Simulation summary

Hg2CdTe3 in P-3m1, no. 164; HISS; computed bandgap energy 0.00 eV
AgInS2 in P3m1, no. 156, on the lattice of AgInSe2; r2SCAN meta-GGA; computed bandgap energy 0.00 eV; vs expt.: unstrained AgInS2 (chalcopyrite, I-42d): band gap = 1.87 eV (300 K)
ZrMo2O8 in C2/m, -0.8% uniaxial strain along [001]; RS-DDH; computed bandgap energy 4.84 eV
NiCo2Pd in P3m1, no. 156; HSE06 hybrid DFT; computed bandgap energy 0.00 eV
Y4Hf3Si3O18 in Cm, on the lattice of Y4Hf3Ti3O18; r2SCAN0; computed bandgap energy 6.30 eV
CoNi2Pd in P4/mmm, no. 123, -1% biaxial strain in the (001) plane; PBEsol+SOC; computed bandgap energy 0.00 eV
Al3Cu7 in Cm, no. 8, on the lattice of Ni3Cu7; HSE06 hybrid DFT; computed bandgap energy 0.00 eV
Hf2VSe4Te2 in C2/m, no. 12; HSE06+D3(BJ); computed bandgap energy 0.00 eV
GaAlPAs in Pmm2, no. 25, at 3 GPa; GW (G₀W₀@r2SCAN); computed bandgap energy 1.91 eV
Ti2Co3Mg2 in R3m; r2SCAN meta-GGA; computed bandgap energy 0.00 eV
Ga4SeS3 in P1, no. 1; HSE06+D3; computed bandgap energy 2.43 eV
UNi4Zn in F-43m, +2.4% biaxial strain in the (001) plane, other dimensions held; HSE06 hybrid DFT; computed bandgap energy 0.00 eV
H2ZnF4 in C2/m, no. 12; rev-vdW-DF2; computed bandgap energy 4.43 eV
Ba2CaNbO6 in C2/m, no. 12; vdW-DF; computed bandgap energy 0.00 eV
Zn6S3Se2Te in R3m, no. 160; DFT (PBEsol); computed bandgap energy 0.24 eV
Ni4AgSe8 in F-43m; HSE06 hybrid DFT; computed bandgap energy 0.00 eV
ScGe2BiSe5 in R3m, no. 160; HSE06 hybrid DFT; computed bandgap energy 0.36 eV
Lu2CCl2 in P-3m1, no. 164, on the lattice of Sc2CCl2; HISS; computed bandgap energy 1.62 eV
CaCoGe in P4/nmm, no. 129, at 6 GPa; PBEsol+DMFT; computed bandgap energy 0.00 eV
Ba2InBi5 in I4mm, no. 107, -3.6% uniaxial strain along [110]; rev-vdW-DF2; computed bandgap energy 0.00 eV
Li7VO6 in R3, no. 146; PBE0; computed bandgap energy 3.97 eV
Pt2SnSi in P2_1/m, no. 11, on the lattice of Pt2GaSi; DFT (PBEsol); computed bandgap energy 0.00 eV
HfZr6N7 in R-3m, no. 166; r2SCAN meta-GGA; computed bandgap energy 0.00 eV
Li2CdGeSe2Te2 in Ama2; DFT-LDA; computed bandgap energy 0.00 eV